DFT results

Within PBEsol+D3(BJ), SrCu4Ag in R3m (remark: doubtful) is found to have a ΔH_mix relative to SrAg5 (F-43m) and SrCu5 (F-43m) of 40.28 meV atom⁻¹.

ferroelectric LiTaO3 in R3c (-3% uniaxial strain along [0001]) was studied in GGA-PBEsol, where its lowest optical phonon frequency at Γ (imaginary shown as negative) equals 136.2 1/cm, its mean κ_lat (T = 300 K) equals 6.341 W/(m·K), its phonon thermal conductivity perpendicular to the c-axis at 300 K equals 5.687 W/(m·K), its κ_L,c(300 K) equals 7.649 W/(m·K) and its Tr(κ_L)/3 at 300 K with zero isotopic mass variance equals 6.357 W/(m·K). In the lab, unstrained LiTaO3 (R3c) shows a thermal conductivity of 4.4 W/(m K) (298 K). In the lab, unstrained LiTaO3 (trigonal, R3c) shows a thermal conductivity of 4.4 W/(m K).

Within GGA-PBEsol, Ir4Ga3Ge in P4/mmm is found to have an electronic density of states near the Fermi level (within about 0.2 eV) of 0.308 states/eV per atom, an isotropic shear modulus μ (Hill approximation) of 72.57 GPa, a polycrystalline Young's modulus (Hill) of 197.9 GPa, a C11 of 424.5 GPa, a C12 of 111.1 GPa and a C13 of 200.8 GPa.

Within vdW-DF, Sr2AuAs in Fm-3m (lattice fixed to that of Ca2AuAs) (remark: without LO-TO splitting) is found to have a highest Γ-point phonon frequency of 151 1/cm.

Within GGA-PBEsol, Sr3In2SnGe in Imm2 is found to have a formation enthalpy of -0.56 eV atom⁻¹.

Within PET-MAD-S 1.6 (machine-learned potential), K2PbBiSb in Ima2 is found to have a volume of 43.7 Å³ per atom.

GaB2N2P in I-4m2 was studied in LDA (remark: doubtful), where its electron effective mass m* equals 0.41 m_e.

Within r²SCAN, Ta2Ti3Ir in R-3m is found to have an electronic density of states near the Fermi level (within about 0.2 eV) of 0.804 states/eV per atom.

Within PET-OMAD-S (machine-learned potential), Al2Y in I4/mmm is found to have a formation enthalpy of -0.28 eV atom⁻¹. Experiment gives Al2Y (Fd-3m) a formation enthalpy of -151 kJ/mol (298 K).

Within N12, LuCuO2 in R-3m is found to have a formation enthalpy of -2.33 eV atom⁻¹.

Within rSCAN, BaYZn2Ge2 in P-3m1 is found to have an electronic density of states near the Fermi level (within about 0.2 eV) of 0.560 states/eV per atom.

SrV2PdS8 in P-3 was studied in LDA+U, where its hole effective mass (harmonic mean over directions) equals 0.875 m_e, its isotropic shear modulus μ (Hill approximation) equals 20.94 GPa, its polycrystalline Young's modulus (Hill) equals 55.14 GPa, its C11 equals 73.23 GPa and its C12 equals 37.48 GPa.